Calculations on the (210) surface plane of HfZr₂Ge₂ (P4/mbm) with r2SCAN+rVV10 yield a surface formation energy of 2.3 J/m2.
With DFT-r2SCAN, we obtain for Y36Ir12CO11 (P2/m) (no spin) a volume per atom of 20 Å³ per atom.
With DFT-r2SCAN, we obtain for SrBi₂Ta₂O₉ (SBT) (I4/mmm) an E_form of -2.6 eV per atom.
With the study of adsorption in BEEF-vdW (on RPBE's structures), we obtain for the (112) surface plane of Fe₂CoAl (Immm) a BEEF-vdW ensemble spread of the O* binding energy of 0.28 eV, a BEEF-vdW ensemble spread of the C* binding energy of 0.38 eV and a σ_BEEF-vdW(ΔE_ads(C) − ΔE_ads(O)) of 0.49 eV.